Simulation summary

When an O atom (bonded to 3 In and 1 Ga; to 2 In and 1 Ga without the defect; 3.30 Å from the defect) at an O vacancy with one H 2.1 Å away (charge -1; as H on metal; the missing O was bonded to 2 In and 1 Ga; the metals nearest to the vacant site are Ga at 1.6 Å, In at 2.0 Å, In at 2.2 Å, In at 3.7 Å and Ga at 3.7 Å) in amorphous In-Ga mixed oxide with a molar In-to-Ga ratio of 1:1 is calculated with LAK on r2SCAN geometries (remark: such values missed their lab check; a learned potential made the glass; it may ionize in a larger cell; metals trap two of the electrons, and in HSE06 such forms are almost never as stable as charge +1), the ¹⁷O QCC (C_Q) is 3.80 MHz.
When an O atom (bonded to 3 In and 1 Zn; 3.34 Å from the defect) at an O vacancy holding one H (charge -1; as H on metal; the missing O was bonded to 4 In; nearest metals In at 1.9 Å, In at 2.1 Å, In at 2.4 Å, In at 2.9 Å and Ga at 3.5 Å) in amorphous InGaZnO_x (In/Ga/Zn molar ratio 3/2/1) is calculated with HSE06 on r2SCAN geometries (remark: such values missed their lab check; a learned potential made the glass; it may ionize in a larger cell; metals trap two of the electrons, and in HSE06 such forms are almost never as stable as charge +1), the ¹⁷O QCC (C_Q) is 1.20 MHz.